Simulation summary

crystal & symmetry & theory & net magnetic moment μ [Bohr magnetons per atom] \\
\hline
LaSbSe & P4/nmm & DFT-r2SCAN & 0.0 \\
NaLi2CaAlSiN4 & Pc & DFT-r2SCAN & 0.0 \\